rVV10 run on Al₅BN₆ (space group P-62m) finished: max. Γ phonon freq. (computed cell) = 1021 1/cm
SevenNet-0 (machine-learned potential) run on Ga3Fe5N (space group I4mm) finished: max. Γ phonon freq. (computed cell) = 441.8 1/cm
SevenNet-l3i5 (machine-learned potential) run on SnCaSrO₄ (space group Cmcm) finished: max. Γ phonon freq. (computed cell) = 762.1 1/cm
SevenNet-l3i5 (machine-learned potential) run on Pt₈Sr₃BaGe₂Sb₆ (space group Fmm2) finished: max. Γ phonon freq. (computed cell) = 181.4 1/cm
DFT-PBEsol run on MnCo3Ni4Al8 (space group I4/mmm) finished: max. Γ phonon freq. (computed cell) = 410.2 1/cm, Voigt-Reuss-Hill Poisson ratio ν_VRH = 0.268, polycrystalline P-wave velocity = 7.153 km s⁻¹, aggregate shear-wave velocity V_S = 4.028 km s⁻¹, elastic Debye temperature θ_D = 589.8 K
PET-OMat-S (machine-learned potential) run on Sr₃BaSi₆ (space group Amm2) finished: max. Γ phonon freq. (computed cell) = 433.1 1/cm
MACE-MPA-0 (machine-learned potential) run on Sr5Ta2Sb2O15 (space group P3m1) finished: max. Γ phonon freq. (computed cell) = 835.7 1/cm
DFT-HSE06 run on TiNi5 (space group F-43m) finished: max. Γ phonon freq. (computed cell) = 452.4 1/cm, Voigt-Reuss-Hill Poisson ratio ν_VRH = 0.297, polycrystalline P-wave velocity = 6.390 km s⁻¹, aggregate shear-wave velocity V_S = 3.433 km s⁻¹, elastic Debye temperature θ_D = 507.4 K
MACE-MPA-0 (machine-learned potential) run on Cu₂Ca₄S₃O₃ (space group C2) finished: max. Γ phonon freq. (computed cell) = 460.0 1/cm
rVV10 run on Sn₂Pb₂SeS₂Te (space group Amm2) finished: max. Γ phonon freq. (computed cell) = 239.8 1/cm
DFT-PBEsol run on Rb2TiBr4Cl2 (space group I4/mmm) finished: max. Γ phonon freq. (computed cell) = 344.6 1/cm, ΔE_mix vs. Fm-3m Rb₂TiBr₆ and Fm-3m Rb₂TiCl₆ = 2.016 meV per atom
MACE-MPA-0 (machine-learned potential) run on Sb₄SiSe₄S₄ (space group Imm2) (remark: doubtful: it relaxed to a cell whose proportions differ from the given one's by over 8%) finished: max. Γ phonon freq. (computed cell) = 384.5 1/cm, ΔE_mix vs. F-43m Sb₄SiSe₈ and F-43m Sb₄SiS₈ = 3.951 meV per atom
MACE-MPA-0 (machine-learned potential) run on Bi₄Ca₄O₈IBrCl₂ (space group Cm) finished: max. Γ phonon freq. (computed cell) = 548.0 1/cm
PET-MAD-S 1.6+D3(BJ) (machine-learned potential) run on Sn3Cd2S5 (space group C2/m) finished: max. Γ phonon freq. (computed cell) = 235.6 1/cm
DFT-PBEsol run on SnZnMg₂Se₄ (space group I-42m) finished: max. Γ phonon freq. (computed cell) = 266.9 1/cm
PET-OMat-S (machine-learned potential) run on Al₂Sc₃As₃Se₃ (space group Pmm2) finished: max. Γ phonon freq. (computed cell) = 335.1 1/cm, ΔE_mix vs. Pmm2 Al₅As₃Se₃ and Pmm2 Sc₅As₃Se₃ = 12.99 meV per atom